{"formula": "a-InGaZnO4 (low density, 5.24 g/cc)", "case": "Zn atom (neighbours O at 1.92, 1.95 and 2.34 Å; H at 1.64 Å; nearest metal Zn at 2.64 Å; 1.64 Å from the defect) at interstitial H (charge -1; as H on metal; nearest metals Zn at 1.6 Å, Zn at 1.8 Å, Zn at 3.3 Å, Ga at 3.4 Å and Ga at 3.7 Å)", "xc": "LAK on r²SCAN geometries", "remark": "such values missed their lab check; a learned potential made the glass; usually not the lowest form at this charge", "quadrupole coupling C_Q of ⁶⁷Zn [MHz]": 38.7, "field-gradient asymmetry η": 0.28}
{"formula": "neutral H atom interacting with a neutral Br atom in vacuum", "case": "lowest-energy state found, zero impact parameter, as a function of c.m. collision energy", "xc": "scalar-relativistic r²SCAN", "remark": "not checked against measurements", "distance of closest approach (at 1 eV) [Å]": 0.998, "distance of closest approach (at 3 eV) [Å]": 0.948, "distance of closest approach (at 10 eV) [Å]": 0.836, "distance of closest approach (at 30 eV) [Å]": 0.678, "distance of closest approach (at 100 eV) [Å]": 0.4683, "distance of closest approach (at 300 eV) [Å]": 0.298}
{"formula": "vacant O site near the boundary between non-crystalline Al2O3 and non-crystalline In3GaZn2O8", "case": "a-In3GaZn2O8 side, 6.7 Å from interface 2, site with 4 In nearest neighbors", "xc": "hybrid DFT (HSE06)", "remark": "one site in one model; one charge is only metastable; the glass itself may hold the carrier; the defect moves or rebonds away from this site; not converged with the cell's size; a lower structure may be missing; this method missed its lab check; includes rebonding", "mass-weighted displacement ΔQ between the charge states (+2/0) [amu^½ Å]": 32.1}
{"formula": "CHCCCH2CHC on the (211) surface of rhodium", "xc": "RPBE//rev-vdW-DF2", "remark": "the same calculation in rev-vdW-DF2 missed its lab check", "formation energy (against CH4(g) and H2(g)) [eV]": 7.58}
{"formula": "reaction WO2Cl2(g) + 5/3 Si3H8(g) → WSi2(s) + SiCl2(g) + 2 SiO(g) + 20/3 H2(g)", "xc": "r²SCAN+rVV10//rev-vdW-DF2", "remark": "this method missed its lab check, putting depositions too far uphill", "electronic reaction energy [eV]": 2.49, "reaction free energy with each gas at 1 bar (200 °C) [eV]": -1.60, "reaction free energy with each gas at 1 bar (300 °C) [eV]": -2.37, "reaction free energy with each gas at 1 bar (400 °C) [eV]": -3.14}
{"formula": "gas-phase reaction Mo(N(CH3)2)4 + HOSiH2OSiH2OH → Mo(OSiH2OSiH2OH)(N(CH3)2)3 + HN(CH3)2", "case": "second reactant: a molecular model of a pair of neighbouring silanols; surface modeled: silica", "xc": "PW6B95-D3(BJ)//ωB97X-D3(BJ)", "remark": "not checked against measurements", "reaction enthalpy at 298 K [kJ/mol]": -58.4}
{"formula": "InSb", "sg": "F-43m, cubic", "case": "twin lamella with a thickness of 3d (d = interplanar spacing) on (111), both interfaces combined, period 57 Å", "xc": "TASK on r²SCAN geometries", "remark": "not checked against measurements; a shift away from the gap comes only from the repetition", "theoretical band gap narrowing [eV]": -0.002, "valence band edge relative to the perfect crystal's [eV]": 0.008, "conduction band edge relative to the perfect crystal's [eV]": 0.010}
{"formula": "Ru", "sg": "P63/mmc, hexagonal", "case": "uniaxial strain ⊥ (11-20), zero transverse strain", "xc": "DFT (r2SCAN)", "volume change (at 1.2% tensile strain) [%]": 1.2, "volume change (at 3% tensile strain) [%]": 3.0, "volume change (at 6% tensile strain) [%]": 6.0, "volume change (at 9% tensile strain) [%]": 9.0}